{"compound": "baddeleyite-type hafnium(IV) oxide", "system": "substitutional Si on the Hf site, charge -1, spin 1/2, about C1 symmetry, nucleus: Si with 3 O at 1.67 to 1.70 Å, part of the defect and with the most spin", "method": "r2SCAN on HSE06 geometries", "net spin on the atom (in its Voronoi cell) [electrons]": 0.612}
{"compound": "Mo(N(CH3)2)4 adsorbed on Mo(110) precovered with 9.1 O per nm²", "system": "1.75 nm² cell", "method": "r2SCAN+rVV10//rev-vdW-DF2", "remark": "the same calculation in rev-vdW-DF2 missed its lab check on clean surfaces", "adsorption energy (negative if bound) [eV]": -3.83}
{"compound": "loss of one H atom from adsorbed COH to the Co/Si-terminated CoSi(100) surface, leaving CO* and H*", "method": "r2SCAN+rVV10//rev-vdW-DF2", "remark": "not checked against measurements; the slab's lower magnetic state isn't used", "reaction energy (each species adsorbed separately) [eV]": -1.80}
{"compound": "SnNi2Hf2", "space_group": "P42/mnm, tetragonal", "system": "crystal structure from r2SCAN", "method": "PBEsol + Boltzmann transport with a constant relaxation time", "remark": "the same calculation in r2SCAN missed its lab check on Hall coefficients for a constant mean free path; the mean Hall coefficient's sign depends on the scattering that is assumed", "ordinary weak-field Hall coefficient at 295 K (negative if electron-like) (field along a) [×10⁻¹⁰ m³/C]": 0.734, "ordinary weak-field Hall coefficient at 295 K (negative if electron-like) (field along c) [×10⁻¹⁰ m³/C]": 9.23, "ordinary weak-field Hall coefficient at 295 K (negative if electron-like) (averaged over directions) [×10⁻¹⁰ m³/C]": 3.56}